Calculated properties

corundum-type titanium(III) oxide by r2SCAN+rVV10 -> elongation of the equilibrium shape 1.12, flatness of the equilibrium shape 1, share of the equilibrium shape on its main form of face 53 %, mean surface energy of the equilibrium shape 1.63 J/m², formation energy of a 5 nm particle -3.088 eV per atom, sphericity of the equilibrium shape 0.93
YCrB4-type AlYbB4 by r2SCAN -> elongation of the equilibrium shape 1.01, flatness of the equilibrium shape 1.22, share of the equilibrium shape on its main form of face 29 %, mean surface energy of the equilibrium shape 2.075 J/m², formation energy of a 5 nm particle -0.339 eV per atom, sphericity of the equilibrium shape 0.92
Pd6Te (R-3m) by r2SCAN -> elongation of the equilibrium shape 1, flatness of the equilibrium shape 1.099, mean surface energy of the equilibrium shape 1.16 J/m², formation energy of a 5 nm particle 0.010 eV per atom, sphericity of the equilibrium shape 0.95
tetragonal Ta5GeB2 (I4/mcm, No. 140) by r2SCAN -> elongation of the equilibrium shape 1, flatness of the equilibrium shape 1.1, share of the equilibrium shape on its main form of face 33 %, mean surface energy of the equilibrium shape 3.001 J/m², formation energy of a 5 nm particle -0.332 eV per atom, sphericity of the equilibrium shape 0.98